Computed values

Np$_4$O$_4$I$_3$Br in I4mm, no. 107 by SevenNet-l3i5 (machine-learned potential) (remark: doubtful: it includes the strain energy of another functional's geometry) -> energy of formation -2.18 eV per atom
La$_2$Y$_3$ in R$\bar{3}$m, no. 166, (0001) surface, 14.5 Å slab by DFT (r2SCAN) -> surface energy 1.06 J/m²
Cu$_2$Ag$_3$PdSn$_2$ in Pm, no. 6 by DFT (r2SCAN) -> density of states within about 0.4 eV of the Fermi level 0.310 states/eV per atom, energy of mixing from Cu3Ag3Sn2 and Ag3Pd3Sn2 in the Pmm2 structure -11.40 meV/atom
intermetallic La₈RuIrPt₂ in P2/m, neutral Pt-site vacancy (V_Pt), 24-atom cell, chemical potentials of the pure elements by vdW-DF-cx (remark: doubtful: it includes the strain energy of another functional's geometry) -> defect formation energy 2.52 eV
LaO2 in Immm by hybrid DFT (HSE06) -> computed widest gap near the Fermi level 4.498 eV, computed gap between filled and empty levels 4.498 eV
ferroelectric LiNbO$_3$ in R3c, no. 161, Ru on the Nb site, substituted fraction x = 1/8 by DSH -> computed widest gap near the Fermi level 4.186 eV, computed gap between filled and empty levels 4.186 eV, net spin moment of the cell 3 μB, largest spin moment on one atom 1.874 μB [observed: undoped LiNbO3 (trigonal, R3c): band gap = 4.2 eV (single crystal)]
perovskite InCrO$_3$, (100) surface, 8.0 Å slab by HISS (remark: not the ground state) -> computed band gap 3.07 eV
YNbO$_4$ in P2/c, no. 13, (010) surface, 16.2 Å slab by r2SCAN+D3(BJ) -> ionization potential 7.35 eV
AgCd$_2$AlTe$_4$ in I$\bar{4}$2m, no. 121, Bi on the Te site, substituted fraction x = 1/16 by hybrid DFT (HSE06) (remark: doubtful: it includes the strain energy of another functional's geometry) -> substitution energy 2.06 eV
ordered GaP$_{0.6}$As$_{0.4}$ in Imm2, no. 44, neutral vacancy on the P sublattice (site 2 of 2), 50-site supercell by DFT (r2SCAN) -> net spin moment of the cell 1 μB, largest spin moment on one atom 0.183 μB
CsAgZrF$_6$ in P312, no. 149 by hybrid DFT (HSE06) -> computed widest gap near the Fermi level 5.511 eV, computed gap between filled and empty levels 5.511 eV
Cr3Mn3Te8 in R-3m, Fe substituting for Mn (6-fold site), 1 in 6 by DFT (r2SCAN) -> density of states within about 0.4 eV of the Fermi level 0.246 states/eV per atom, spin polarisation near the Fermi level 77.18 %, net spin moment of the cell 45 μB, largest spin moment on one atom 4.413 μB
BiTeSe$_4$ in P$\bar{1}$, no. 2, two-dimensional crystal, thickness of 2 layers by r2SCAN+D3(BJ) -> work function 5.83 eV
ordered SnS$_{0.5}$Se$_{1.5}$ in Cm, no. 8, two-dimensional crystal, thickness of 2 layers by rVV10 -> cleavage energy 0.39 J/m²
TaRh$_2$Al in I4/mmm, no. 139, (100) surface, 8.1 Å slab by DFT (r2SCAN) -> mean distance to the nearest neighbour 2.646 Å, distance between the film's outermost nuclei 6.330 Å, shortest distance between two atoms 2.595 Å
WFePt$_2$ in P4/mmm, no. 123 by EAM (force field) -> volume 14.7 Å³ per atom
CaMgAu$_2$ in P4/mmm, no. 123, neutral Mg-on-Ca antisite defect, vs. pure elements, 32 atoms/cell by SG4 (remark: doubtful: it includes the strain energy of another functional's geometry) -> defect formation energy 0.52 eV
Ga$_3$BN$_3$P in P3m1, no. 156 by MACE-MPA-0 (machine-learned potential) -> volume 11.9 Å³ per atom
Sr4Pt2Pd in R-3m by hybrid DFT (HSE06) -> energy of formation -0.72 eV per atom
monoclinic Sr$_2$ScSbO$_6$, (010) surface, 5.7 Å slab by HSE12s -> ionization potential 6.12 eV
Ta$_4$SbS$_7$ in P$\bar{3}$m1, no. 164, widely separated impurity pair by rVV10 -> density of states within about 0.4 eV of the Fermi level 0.691 states/eV per atom, interaction energy of the pair (negative for attraction) 0.085 eV
CaCu3PdZn2 in Fmm2 by N12 -> energy of formation -0.23 eV per atom
AgTe$_3$I in Pmna, no. 53, S on the Te site (3-fold site), substituted fraction x = 1/24 by mBEEF (remark: doubtful: it includes the strain energy of another functional's geometry) -> substitution energy 0.18 eV
Cd7ZnS5Se3 in P3m1, P substituting for Se (site 1 of 3), 1 in 9 by DFT (r2SCAN) -> lattice constant a 4.157 Å, lattice constant c 27.52 Å, mean distance from the doped site to its 4 nearest neighbours 2.490 Å, change in volume per atom -0.633 %
Ti$_6$Rh$_7$Al$_{16}$ in Fm$\bar{3}$m, no. 225, Cd on the Al site (9-fold site), substituted fraction x = 1/16 by DFT (r2SCAN) -> density of states within about 0.4 eV of the Fermi level 0.576 states/eV per atom
Pd$_4$Au$_5$ in I4/mmm, no. 139, (100) surface, 8.5 Å slab by DFT (r2SCAN) -> density of states within about 0.2 eV of the Fermi level 0.749 states/eV per atom
Cr$_4$VTe$_8$ in P$\bar{3}$m1, no. 164, Ti on the Cr site (8-fold site), substituted fraction x = 1/8 by DFT-PBEsol -> lattice constant a 7.819 Å, lattice constant c 5.836 Å, mean distance from the doped site to its 8 nearest neighbours 2.767 Å, change in volume per atom 0.691 %
PtAg4 in R-3m, Zn substituting for Ag (next to 12 Ag), 1 in 28 by DFT-PBEsol -> substitution energy -0.14 eV
NbAu$_2$ in P6/mmm, no. 191, In on the Nb site, substituted fraction x = 1/9 by DFT (r2SCAN) (remark: doubtful) -> substitution energy 0.99 eV
BaCa in P4/nmm, (100) surface, 11.7 Å film by r2SCAN+SOC -> density of states within about 0.2 eV of the Fermi level 1.327 states/eV per atom
Al2 S3 Se1 Te1 in Cm by PBEsol+D3 -> mean electron mass 0.24 electron masses
WMo5Co7 in R3m, Nb substituting for W, 1 in 4 by DFT-PBEsol -> density of states within about 0.4 eV of the Fermi level 1.168 states/eV per atom, spin polarisation near the Fermi level -3.99 %, largest spin moment on one atom 0.895 μB